Calculated properties

* Cu$_{4}$ZrS$_{4}$ (I$\bar{4}$2m, #121): SevenNet-0 (machine-learned potential) shear modulus (Hill average) 25.70 GPa, Young's modulus (Hill average) 69.45 GPa, elastic constant C11 117.5 GPa, elastic constant C12 61.50 GPa, elastic constant C13 64.03 GPa, elastic constant C33 91.35 GPa